First-principles data

r²SCAN gives Ni at the coincidence-site interface formed by joining Cu(111) to Ti(0001) (most stable site, one solute atom per 0.66 nm², matched at 4:3 surface cells, rotated by 30°, Ti strained by -0.6% and -0.6%) (remark: an idealized interface, with no sites tried inside the Ti) a nearest Ti neighbor distance of the Ni solute of 2.31 angstrom, a nearest Cu neighbor distance of the Ni solute of 2.41 angstrom and an atomic volume of the Ni solute (Voronoi) of 12.2 Å3.